compound & space group & system & method & remark & result \\
\hline
tetragonal CaRbSb & P4/nmm & for T = 300 K & r²SCAN+rVV10 & - & lattice heat conductivity 1.7 W/m·K; isotopically pure lattice thermal conductivity 1.7 W/m·K; polycrystalline lattice thermal conductivity (100 nm grain size) 1.3 W/m·K; phononic thermal diffusivity 1.7 mm²/s; constant-volume volumetric heat capacity ρc_v 1.00 MJ/(m³ K); heat-capacity-weighted anharmonic linewidth-to-frequency ratio in percent 2.6 \\
tetragonal IrLaP & I4_1md & - & r2SCAN meta-GGA & without LO-TO splitting & highest phonon wavenumber at q = 0 (without LO–TO splitting) 332 cm^-1 \\
trigonal In2Ca2S5 & P-3m1 & for T = 300 K & r²SCAN+rVV10 & - & percentage ratio of third-order to harmonic forces under classical thermal sampling 21; percent 4-phonon contribution to τ⁻¹ of heat-carrying phonons 12; coherence contribution to lattice thermal conductivity in percent 2 \\
orthorhombic ZnMg2SeS2 & Cmc2_1 & - & r2SCAN meta-GGA & - & ε_∞ 4.44; ionic contribution to the dielectric constant 2.78; refractive index n 2.11; birefringence magnitude 0.041; reflectance R (hν < E_g) 0.127; α_el 17.4 Å³ per formula unit \\